{"formula": "BaCdOTe", "sg": "P63mc", "xc": "DD-RSH-CAM with spin-orbit coupling", "computed energy band gap [eV]": 2.84}
{"formula": "Ag2BeGeO4", "sg": "I-4", "xc": "HSE", "computed energy band gap [eV]": 2.20}
{"formula": "Cs2LiNbS4", "sg": "Fddd", "xc": "HSE", "computed energy band gap [eV]": 3.31}
{"formula": "strontianite (CO3Sr)", "sg": "Pnma", "xc": "HSE", "computed energy band gap [eV]": 6.48}